DFT results

Task: estimate the LAK with a full core hole on r2SCAN geometries result for an O atom (neighbours Zn at 1.93 Å (which has 4 O), Zn at 2.05 Å (4 O), In at 2.18 Å (6 O), In at 2.39 Å (6 O); 2.59 Å from the defect) at an O vacancy (charge 0; the missing O was bonded to 1 In, 1 Ga and 2 Zn; nearest metals Ga at 1.5 Å, Zn at 1.8 Å, In at 2.3 Å, Zn at 2.6 Å and Ga at 3.4 Å) in a-InGaZnO4 obtained at a quenching rate of 270 K ps⁻¹ (remark: such values missed their lab check; a learned potential made the glass; the structure isn't a minimum in HSE06; includes a lasting rearrangement of the glass).
Answer: E_onset(with defect) − E_onset(without defect) for the same atom's O K-edge absorption -0.28 eV and defect-induced shift of the same atom's O K-edge absorption centroid -0.27 eV